Calculated properties

When ScHfTiN3 in Imm2 (spin-orbit: if heavy) is calculated with the Boltzmann equation for a metal (r2SCAN, scaled by Ziman's formula, with PBEsol's spin-orbit correction), the resistivity due to phonon scattering at 77 K, calculated with Ziman's formula is 1.66 uOhm cm. We ran the Boltzmann equation for a metal (r2SCAN, scaled by Ziman's formula, with PBEsol's spin-orbit correction) on D022 TaNi3 (spin-orbit: if heavy) and found that its resistivity due to phonon scattering at 77 K, calculated with Ziman's formula is 1.26 uOhm cm. When HfTi2B6 in P6/mmm is calculated with the Boltzmann equation for a metal (r2SCAN, scaled by Ziman's formula, with PBEsol's spin-orbit correction), the resistivity due to phonon scattering at 77 K, calculated with Ziman's formula is 0.31 uOhm cm. When TaMoB2 in Amm2 (spin-orbit: if heavy) is calculated with the Boltzmann equation for a metal (r2SCAN, scaled by Ziman's formula, with PBEsol's spin-orbit correction), the resistivity due to phonon scattering at 77 K, calculated with Ziman's formula is 1.45 uOhm cm. When orthorhombic W2C is calculated with the Boltzmann equation for a metal (r2SCAN, scaled by Ziman's formula, with PBEsol's spin-orbit correction), the resistivity due to phonon scattering at 77 K, calculated with Ziman's formula is 7.48 uOhm cm. When ReTcAlB2 in Cmcm (spin-orbit: if heavy) is calculated with the Boltzmann equation for a metal (r2SCAN, scaled by Ziman's formula, with PBEsol's spin-orbit correction), the resistivity due to phonon scattering at 77 K, calculated with Ziman's formula is 6.57 uOhm cm.